compound; symmetry; functional; remark; result
triclinic AuSnPSe₃; P1̄, no. 2; r2SCAN+rVV10; -; "C44 8.5 GPa; C55 10.9 GPa; C66 7.6 GPa; C14 -2.3 GPa; C15 -0.8 GPa; C16 -2.9 GPa"
hexagonal NiCuSi; P6₃/mmc, no. 194; r2SCAN meta-GGA; metallic, and in good metals electrons carry most of the heat; "B/G 3.22; compressional wave velocity 6.06 km s⁻¹; transverse acoustic velocity 2.84 km s⁻¹; Debye sound velocity v_D 3.20 km s⁻¹; Debye temperature 426 K; glass limit of κ_lat 1.3 W/mK"
monoclinic La₃Pd₃Cu; C2/m, no. 12; r2SCAN meta-GGA; -; "⟨V_Bader⟩(La) 23.3 Å^3; ⟨V_Bader⟩(Pd) 26.7 Å^3; ⟨V_Bader⟩(Cu) 17.9 Å^3"
hexagonal YNi₂Si; P6₃/mmc, no. 194; r2SCAN meta-GGA; -; ΔE_f -0.71 eV/atom
monoclinic Na₂Te₂O₅; C2/c, no. 15; r2SCAN meta-GGA; -; "m_e* (DOS) 3.1 m_e; effective density of states in the conduction band at 300 K 1.4e+20 per cm³; spacing of the two lowest CBs 0.02 eV; m_h* 1.4 m_e; effective hole mass for density of states calculations 2.2 m_e; valence band effective density of states N_v at 300 K 8.3e+19 per cm³"
TlAgO2; R-3m; r2SCAN meta-GGA; -; "V_zz(Tl) 13.4 ×10²¹ V/m²; EFG asymmetry parameter η at the Tl site 0.00; V_zz(Ag) -19.6 ×10²¹ V/m²; EFG asymmetry parameter η at the Ag site 0.00; V_zz(O) 1.72 ×10²¹ V/m²; EFG asymmetry parameter η at the O site 0.00"
monoclinic Cs₃Dy₂TmSe₆; C2/m, no. 12; HSE06 hybrid DFT; 4f levels left out; calculated band gap 2.56 eV
rhombohedral Y₈C₃OS₄; R3̄m, no. 166; r2SCAN meta-GGA; -; "⟨V_Bader⟩(Y) 14.4 Å^3; ⟨V_Bader⟩(C) 20.5 Å^3; ⟨V_Bader⟩(O) 16.0 Å^3; ⟨V_Bader⟩(S) 26.0 Å^3"